When Fe5As2Te2 (P42/m) is calculated with DFT-r2SCAN, the net magnetic moment is 1.43 μB per atom.
We ran DFT-r2SCAN on the (001) Zr4BN surface (Imma) and found that its surface energy is 1.81 J/m².
When Fe2AlGeSi (Pmma) is calculated with DFT-r2SCAN, the bulk modulus is 129 GPa.
We ran DFT-r2SCAN on rock-salt TbP (remark: 4f moments left out) and found that its net magnetic moment is 0.00 μB per atom.
When Y2Mo3O12 (R-3c) is calculated with r2SCAN0, the net magnetic moment is 0.00 μB per atom.
We ran DFT-r2SCAN on YbMgHf2S6 (C2/m) and found that its net magnetic moment is 0.00 μB per atom.
We ran DFT-r2SCAN on the (100) surface of spinel ZnIn2O4 (Fd-3m) (remark: may be polar) and found that its surface energy is 1.53 J/m².
We ran band alignment in G0W0 (on r2SCAN's bands) on the (01-12) LiTm2PS2 surface (P-3m1) (against: TiO2) (remark: 4f levels left out) and found that its barrier for electrons from rutile TiO2 by G0W0 is 1.06 eV, its barrier for holes from rutile TiO2 by G0W0 is -2.82 eV and its limiting barrier from rutile TiO2 by G0W0 is -2.82 eV.
When NiAl2SiO6 (R3) is calculated with r2SCAN+U, the volume is 8.6 Å³ per atom.
When KAgZrSeS2 (P21/m) is calculated with DD-RSH-CAM with spin-orbit coupling, the calculated band gap is 1.46 eV.
When orthorhombic Sc2Mo3O12 is calculated with DFT-r2SCAN, the volume is 18.2 Å³ per atom.
We ran r2SCAN+rVV10 on MgSc2HfTe6 (C2/m) and found that its shear modulus is 23 GPa and its Young's modulus is 55 GPa.
We ran r2SCAN+U on the (100) Al3MoO6 surface (P21/m) and found that its surface energy is 0.94 J/m².
We ran DFT-r2SCAN on the (11-20) Ta3NbN4 surface (P-6m2) and found that its surface energy is 3.25 J/m².
We ran DFT-r2SCAN on PbTiTeO6 (P312) and found that its density is 6.27 g/cm³, its energy above competing phases is -23 meV/atom and its cohesive energy is 4.91 eV/atom.
When Co3SeS (R3) is calculated with DFT-r2SCAN, the net magnetic moment is 0.00 μB per atom.
When AgSbO3 (Pnn2) is calculated with DFT-r2SCAN, the formation energy is -1.10 eV per atom.
When HfFe (Fd-3m) is calculated with DFT-r2SCAN, the net magnetic moment is 0.70 μB per atom.
When GaAlSe3 (Pnma) is calculated with r2SCAN+rVV10, the net magnetic moment is 0.00 μB per atom.
We ran r2SCAN, against HSE06's band edges on phosphorus substituting for sulfur in LiAgZnGaAlS5 (P21) and found that its defect's acceptor level, above the valence-band top is 1.16 eV, its defect's deepest level, from the nearer band edge is 1.16 eV, its peak energy of the acceptor's emission is 1.95 eV and its defect's classical barrier to capture is 3.16 eV.
We ran DFT-r2SCAN on Pr4Ru3Rh12Hg9B8 (P6mm) and found that its formation energy is -0.45 eV per atom.
When SrPd3Be2 (P6/mmm) is calculated with DFT-r2SCAN, the formation energy is -0.60 eV per atom.
We ran DFT-PBEsol on Y5Se2S5 (C2/m) and found that its volume is 22.8 Å³ per atom.
We ran r2SCAN+rVV10 on Cu16Cd8Sn7TcTe24Se8 (Cm) (remark: the magnetic order is undecided) and found that its net magnetic moment is 0.02 μB per atom.
When Cs4ZnSe4 (P21/m) is calculated with r2SCAN+rVV10, the shear modulus is 5 GPa and the Young's modulus is 13 GPa.
We ran DFT-r2SCAN on Ca3TaSi2B3O14 (P321) and found that its calculated band gap is 4.42 eV.
When YNi4In (P63mc) is calculated with DFT-r2SCAN, the net magnetic moment is 0.00 μB per atom.
We ran an optimally tuned hybrid with spin-orbit coupling on InPO4 (I41/amd) and found that its calculated band gap is 6.54 eV. Experiment gives InPO4 (orthorhombic, Cmcm) a band gap of 4.5 eV.
We ran the study of adsorption in HSE06 (starting from r2SCAN's structures) on the (110) surface of BaTiSb2 (I-42d) (remark: at this coverage) and found that its adsorption energy of H by HSE06 is -0.48 eV.
When the (304) surface of Ca2MgTe3 (Cmc21) is calculated with r2SCAN+rVV10, the surface energy is 0.62 J/m².
We ran DFT-r2SCAN on La2Cu2Se3S (P21) and found that its density is 6.19 g/cm³, its energy above competing phases is 8 meV/atom and its cohesive energy is 4.86 eV/atom.
When Mn3SnSb (C2/m) is calculated with DFT-r2SCAN, the density is 7.02 g/cm³, the cohesive energy is 3.14 eV/atom and the states at Fermi level is 0.468 per eV per atom.